compound	system	functional	remark	result
Σ21 (111) twist grain boundary in diamond-cubic Ge	-	HSE06	not checked against measurements	grain boundary energy per unit area 0.517 J m-2
fcc Au Σ9 (114)[1$\bar{1}$0] symmetric tilt GB	-	PBEsol	the same calculation in r2SCAN missed its lab check; a lower structure may exist; may depend on the cell's size	grain boundary energy per unit area 0.370 J m-2
Σ31 (651)[-111] symmetric tilt grain boundary in fcc Al	-	r2SCAN	this method missed its lab check	grain boundary energy per unit area 0.545 J m-2; areal excess volume 0.33 Å
(110) TB in C54 TiSi$_{2}$	with a the shortest axis and c the longest	RPBE	not checked against measurements; a lower structure may exist	grain boundary energy per unit area 0.901 J m-2
Σ3 asymmetric tilt grain boundary with (44$\bar{5}$) and ($\bar{2}$$\bar{2}$7) boundary planes about the [1$\bar{1}$0] axis in CsCl-type RuAl	-	r2SCAN	not checked against measurements	grain boundary energy per unit area 0.919 J m-2; areal excess volume 0.19 Å
the (50-52)[1-210] symmetric tilt grain boundary in hcp Ru	-	r2SCAN	this method missed its lab check	grain boundary energy per unit area 1.687 J m-2; areal excess volume 0.22 Å
(32$\bar{5}$1) twin interface in Hf (hcp)	-	PBEsol	the same calculation in r2SCAN missed its lab check	grain boundary energy per unit area 0.818 J m-2
the Σ13 (320)[001] symmetric tilt grain boundary in CsCl-type RhAl	-	RPBE	not checked against measurements	grain boundary energy per unit area 1.422 J m-2
Σ9 (114)[1-10] symmetric tilt grain boundary in bcc Mo	-	r2SCAN	this method missed its lab check	grain boundary energy per unit area 2.092 J m-2; areal excess volume 0.28 Å
AlB$_{2}$-type TiB$_{2}$ Σ13 (31$\bar{4}$0)[0001] symmetric tilt grain boundary	-	r2SCAN	not checked against measurements	grain boundary energy per unit area 2.847 J m-2; volume expansion per unit grain boundary area 0.11 Å
(21$\bar{3}$4) twin boundary in WC-type TaN	-	PBEsol	not checked against measurements; a lower structure may exist	grain boundary energy per unit area 3.245 J m-2
Σ15 (5-12)[11-2] symmetric tilt grain boundary in fcc Ir	-	PBEsol	the same calculation in r2SCAN missed its lab check	grain boundary energy per unit area 2.025 J m-2
Σ5 (740)/(810)[001] asymmetric tilt grain boundary in diamond-cubic Si	-	PBEsol	not checked against measurements	grain boundary energy per unit area 0.345 J m-2
Σ3 (112)[1-10] symmetric tilt grain boundary in fcc Rh	-	r2SCAN	this method missed its lab check	grain boundary energy per unit area 0.969 J m-2; areal excess volume 0.21 Å
the Σ25 (710)[001] symmetric tilt grain boundary in rock-salt TiN	-	r2SCAN	not checked against measurements	grain boundary energy per unit area 2.053 J m-2; areal excess volume 1.04 Å
the Σ19 (116)[1-10] symmetric tilt grain boundary in CsCl-type NiAl	-	PBEsol	not checked against measurements	grain boundary energy per unit area 1.080 J m-2
Σ13 (31-40)[0001] symmetric tilt grain boundary in hcp Zr	-	RPBE	the same calculation in r2SCAN missed its lab check; may depend on the cell's size; the boundary is a wide layer	grain boundary energy per unit area 0.493 J m-2
asymmetric 48.9° grain boundary (1 -4 0)/(-10 -2 7) (Σ51) in CsCl-type ScAl	-	RPBE	not checked against measurements; a lower structure may exist; may depend on the cell's size	grain boundary energy per unit area 0.62 J m-2
the (40-43) twin boundary in WC-type MoP	-	RPBE	not checked against measurements	grain boundary energy per unit area 1.558 J m-2
Σ5 (310) twin boundary in B20 CoSi	-	r2SCAN	not checked against measurements	grain boundary energy per unit area 1.227 J m-2; areal excess volume 0.27 Å
β-Sn (431) twin boundary	-	PBEsol	the same calculation in r2SCAN missed its lab check; a lower structure may exist; sensitive to the k-points	grain boundary energy per unit area 0.259 J m-2
Σ13[001](320) symmetrical tilt grain boundary in body-centered cubic tungsten	-	RPBE	the same calculation in r2SCAN missed its lab check	grain boundary energy per unit area 2.276 J m-2
Σ19(532) STGB with a [$\bar{1}$11] tilt axis in bcc-Ta	-	PBEsol	the same calculation in r2SCAN missed its lab check; may depend on the cell's size	grain boundary energy per unit area 1.040 J m-2
(111)[1$\bar{1}$0] symmetric tilt grain boundary in WSi$_{2}$ with the C11b structure	-	PBEsol	not checked against measurements	grain boundary energy per unit area 2.006 J m-2
the Σ11 (995)/(-3 -3 13)[1-10] asymmetric tilt grain boundary in fcc Cu	-	r2SCAN	this method missed its lab check; may depend on the cell's size	grain boundary energy per unit area 0.689 J m-2; areal excess volume 0.11 Å
the (-212) twin boundary in monoclinic HfO2	-	PBEsol	not checked against measurements; may depend on the cell's size	grain boundary energy per unit area 1.333 J m-2
the (10-12)[1-210] symmetric tilt grain boundary in hcp Ti	-	RPBE	the same calculation in r2SCAN missed its lab check	grain boundary energy per unit area 0.332 J m-2
non-symmetric 90° grain boundary on (1 0 0)_1/(0 1 0)_2 in NiSi of the MnP type	-	r2SCAN	not checked against measurements	grain boundary energy per unit area 1.07 J m-2
(114)[1-10] symmetric tilt grain boundary in θ-CuAl2	-	PBEsol	not checked against measurements; sensitive to the k-points	grain boundary energy per unit area 0.240 J m-2
Σ9 (111)/(-1-15)[1-10] asymmetric tilt grain boundary in rock-salt ZrN	-	r2SCAN	not checked against measurements	grain boundary energy per unit area 2.184 J m-2; areal excess volume 0.83 Å
the asymmetric 61° grain boundary (-7 -1 2)/(-5 3 2) in MnP-type RhSi	-	PBEsol	not checked against measurements; a lower structure may exist	grain boundary energy per unit area 1.22 J m-2
the Σ13 (431)[-111] symmetric tilt grain boundary in bcc Nb	-	r2SCAN	this method missed its lab check	grain boundary energy per unit area 1.034 J m-2; areal excess volume 0.09 Å